DFT results

Formula  Space group  System  Functional  Remark  Result  measured
YCu4Al2  I4/mmm  -  r²SCAN  -  lattice parameter a 6.351 angstrom; c-axis length 5.109 angstrom  -
In2Ga4As5Sb  Pm  Sn substituting for Ga (site 1 of 4), 1 in 8  r²SCAN  -  lattice parameter a 7.337 angstrom; b-axis lattice constant 4.204 angstrom; c-axis length 10.26 angstrom; ⟨d⟩ from the doped site to its 4 NNs 2.716 angstrom; volume change per atom 2.903 %  -
Ga3Al3As4Sb2  P3m1  Si substituting for Al (site 3 of 3), 1 in 12  r²SCAN  -  lattice parameter a 4.146 angstrom; c-axis length 20.18 angstrom; ⟨d⟩ from the doped site to its 4 NNs 2.536 angstrom; volume change per atom 0.304 %  -
Ti3Co4Al  P4/mmm  Hg substituting for Al, 1 in 4  r²SCAN  -  lattice parameter a 4.193 angstrom; c-axis length 5.930 angstrom; ⟨d⟩ from the doped site to its 8 NNs 2.673 angstrom; volume change per atom 1.379 %  -
MgCuSb  Cmc21  -  r²SCAN  -  lattice parameter a 4.338 angstrom; b-axis lattice constant 7.514 angstrom; c-axis length 7.182 angstrom  -
V2MnPd8  -  thin film exposing the (100) face, about 13 Å thick (on the ordered crystal's own axes)  GGA-PBEsol  doubtful  lattice parameter a 3.866 angstrom; b-axis lattice constant 6.113 angstrom; mean NN distance 2.563 angstrom; out-of-plane distance between the outermost atoms 11.84 angstrom  -
MgLaSi2  I41/amd  -  r²SCAN  -  lattice parameter a 4.332 angstrom; c-axis length 36.93 angstrom  -
CuGaSiSe4  I-4  Zn substituting for Ga, 1 in 5  r²SCAN  -  lattice parameter a 5.636 angstrom; c-axis length 10.26 angstrom; ⟨d⟩ from the doped site to its 4 NNs 2.448 angstrom; volume change per atom 0.081 %  -
CsTlZn2Sb2  P-3m1  -  HSE  -  lattice parameter a 4.565 angstrom; c-axis length 11.09 angstrom; crystal density 5.907 g/cc; mean NN distance 3.021 angstrom; shortest interatomic distance 2.638 angstrom  -
RbBrF2  R-3m  Cs substituting for Rb, 25% Cs  HSE  -  lattice parameter a 4.677 angstrom; c-axis length 18.37 angstrom; ⟨d⟩ from the doped site to its 6 NNs 3.041 angstrom; volume change per atom 3.676 %  -
Ti3SiN2  P63/mmc  -  r²SCAN  -  lattice parameter a 2.970 angstrom; c-axis length 17.76 angstrom  -
Zr2FeNi9  P4/mmm  -  r²SCAN  -  lattice parameter a 3.669 angstrom; c-axis length 10.85 angstrom  -
CoAlSi  P21/m  Pd substituting for Co, 1 in 12  r²SCAN  -  lattice parameter a 4.584 angstrom; b-axis lattice constant 3.861 angstrom; c-axis length 4.864 angstrom; ⟨d⟩ from the doped site to its 10 NNs 2.529 angstrom; volume change per atom 1.501 %  -
Nb5Si3  P63/mcm  W substituting for Si, 1 in 12  r²SCAN  -  lattice parameter a 7.560 angstrom; c-axis length 5.272 angstrom; ⟨d⟩ from the doped site to its 11 NNs 2.788 angstrom; volume change per atom 1.220 %  -
YAg2Si2  I4/mmm  -  r²SCAN  -  lattice parameter a 4.138 angstrom; c-axis length 10.73 angstrom  -
K2NaRhF6  Fm-3m  -  r²SCAN  -  lattice parameter a 8.332 angstrom  a = 8.362 Å (elpasolite, powder)